Zr2Co6B [Fm-3m] was studied in N12, where its density of states within about 0.2 eV of the Fermi energy equals 0.681 states/eV per atom, its spin polarisation near the Fermi level equals -25.80 % and its highest spin moment of any atom equals 0.500 Bohr magnetons.
Within PBEsol, tetragonal AgAlGeS₄ [I4̄] (+2% uniaxial strain along [001]) is found to have an a-axis length of 5.542 Å, a unit-cell edge length c of 10.01 Å, a ρ of 3.627 g/cm3, an average distance from each atom to its closest neighbor of 2.283 Å, a shortest S nearest-neighbour distance of 2.243 Å and a maximum first-shell S–neighbour separation r_max of 2.490 Å.
tetragonal Cu₆SbVTe₈ [P4̄m2] was studied in r²SCAN, where its density of states within about 0.4 eV of the Fermi energy equals 0.431 states/eV per atom.
Cr2ZrTiN4 [C2/m] (spins up-up-down) was studied in r²SCAN, where its density of states within about 0.4 eV of the Fermi energy equals 0.456 states/eV per atom, its spin polarisation near the Fermi level equals -20.02 %, its highest spin moment of any atom equals 2.694 Bohr magnetons and its E − E(FM start) equals 217.2 meV per Cr atom.
tetragonal Ba₂Sr₂Zn [I4/mmm] (+2.25% uniaxial strain along [100]) was studied in AM05, where its density of states within about 0.2 eV of the Fermi energy equals 0.948 states/eV per atom, its strain energy per atom equals 1.056 meV atom⁻¹ and its uniaxial stress σ (positive in tension) equals 0.475 GPa.
orthorhombic Au₂GaPb₂ [Cmc2₁] was studied in r²SCAN (remark: without LO-TO splitting), where its ω_max(Γ) equals 205 cm-1.
orthorhombic PbGe₂Si₅ [Pmm2] was studied in PBEsol, where its bulk elastic modulus equals 73 GPa.
hexagonal Ta₆FeAl₂ [P6̄2m] was studied in SOGGA, where its formation enthalpy equals -0.16 eV/atom.